surface reaction BH$_2$Cl_ads → BHCl_ads + H_ads on single-crystal Mo(110)
functional: r2SCAN+rVV10//rev-vdW-DF2
remark: the same calculation in rev-vdW-DF2 missed its lab check
activation barrier from the adsorbed reactant: 0.50 eV
energy of the transition state relative to the gas-phase reactant: -2.47 eV